| Crystal | Symmetry | Method | ρ(300 K) [micro-ohm cm] |
|---|---|---|---|
| orthorhombic In1 Pt2 Zn1 | Pmmm | r2SCAN | 6 |
| orthorhombic Al3 Au2 Hf1 Ir1 Ti2 | Amm2 | PBEsol | 79 |
| tetragonal Ga1 Ru1 Sr1 | P4/nmm | r2SCAN | 49 |
| Sc2CuSi2 | P4/mbm | PBEsol | 37 |
| hexagonal B4 Sc1 Ta1 | P6/mmm | PBEsol | 8 |
| CaY3 | P4/mmm | r2SCAN | 112 |
| Sc6O | P-31m | r2SCAN | 72 |
| orthorhombic Ge1 Mo1 Ti1 | Pmmn | PBEsol | 63 |